Formula & Symmetry & System & Method & Remark & Result & observed \\
\hline
Ta₃Ge₂Si₄ & Fmm2, orthorhombic & constrained to the W₃Ge₂Si₄ lattice & DFT-r2SCAN & - & density of states N(E) averaged over approximately E_F ± 0.2 eV 0.245 states/eV per atom & - \\
L10 ZnPd & P4/mmm & - & WC & - & density of states N(E) averaged over approximately E_F ± 0.2 eV 0.206 states/eV per atom; ⟨v_F⟩ 11.86 10⁵ m/s & - \\
hcp Cd & P63/mmc & - & revPBE+D3(BJ) & - & density of states N(E) averaged over approximately E_F ± 0.2 eV 0.218 states/eV per atom; ⟨v_F⟩ 14.34 10⁵ m/s & - \\
elemental sodium & Im3̄m, cubic & - & DFT (LDA) & - & density of states N(E) averaged over approximately E_F ± 0.2 eV 0.434 states/eV per atom; ⟨v_F⟩ 10.98 10⁵ m/s; Drude ħω_p (rms average over x, y and z) 6.272 eV; orientation-averaged ρλ product 13.24 10⁻¹⁶ Ω m² & plasma energy = 5.71 eV (bcc, optical) \\
Co₂NiAgAl₄ & Pmmm, orthorhombic & uniaxially strained by -1% along [100] & DFT-PBEsol & - & density of states N(E) averaged over approximately E_F ± 0.2 eV 0.438 states/eV per atom; degree of spin polarisation around E_F 6.14 %; largest on-site spin moment 0.461 μ_B; energy difference ΔE with respect to the unstrained lattice 0.526 meV/atom; uniaxial tensile stress (negative in compression) -1.192 GPa & - \\
Hf5CN4 & R-3m & - & DFT-r2SCAN & - & density of states N(E) averaged over approximately E_F ± 0.2 eV 0.280 states/eV per atom & - \\
CdCo₃O₄ & P3m1, trigonal & - & DFT-PBE & not the ground state; doubtful & density of states N(E) averaged over approximately E_F ± 0.2 eV 0.510 states/eV per atom; degree of spin polarisation around E_F -85.20 % & - \\
WVS2Te2 & - & sheet, +3% biaxial strain in its plane & DFT-PBE & doubtful & density of states N(E) averaged over approximately E_F ± 0.2 eV 0.514 states/eV per atom & - \\
CuNiCl4 & Cmmm & on the lattice of CuFeCl4 & LAK & - & density of states N(E) averaged over approximately E_F ± 0.2 eV 0.678 states/eV per atom; degree of spin polarisation around E_F 48.98 %; largest on-site spin moment 1.505 μ_B & - \\
fluorite-type cobalt disilicide & Fm3̄m, cubic & at a pressure of 12 GPa & DFT-r2SCAN & - & density of states N(E) averaged over approximately E_F ± 0.2 eV 0.302 states/eV per atom; ⟨v_F⟩ 8.224 10⁵ m/s & - \\
ordered Ba₀.₅Ca₀.₅RuO₃ & Imm2, orthorhombic & - & DFT-r2SCAN & - & density of states N(E) averaged over approximately E_F ± 0.2 eV 0.251 states/eV per atom; degree of spin polarisation around E_F -98.51 %; largest on-site spin moment 1.066 μ_B & - \\
ScTiN₂ & Pmmn, orthorhombic & - & DFT-PBE & - & density of states N(E) averaged over approximately E_F ± 0.2 eV 0.317 states/eV per atom & - \\
HfPdSe₄ & P2/m, monoclinic & (100) plane strained biaxially by +1.5% & rev-vdW-DF2 & doubtful & density of states N(E) averaged over approximately E_F ± 0.2 eV 0.258 states/eV per atom & - \\
γ-Cu3Sn & Fm-3m & - & PW91 & - & density of states N(E) averaged over approximately E_F ± 0.2 eV 0.211 states/eV per atom; ⟨v_F⟩ 12.44 10⁵ m/s & - \\
ScNbNi₂ & Pm, monoclinic & uniaxially strained by -2.4% along [100] & DFT-PBEsol & - & density of states N(E) averaged over approximately E_F ± 0.2 eV 0.739 states/eV per atom; ⟨v_F⟩ 2.161 10⁵ m/s; energy difference ΔE with respect to the unstrained lattice 3.128 meV/atom; uniaxial tensile stress (negative in compression) -2.163 GPa & - \\
Nb₂WCN₂ & I4mm, tetragonal & - & DFT (LDA) & - & density of states N(E) averaged over approximately E_F ± 0.2 eV 0.432 states/eV per atom & - \\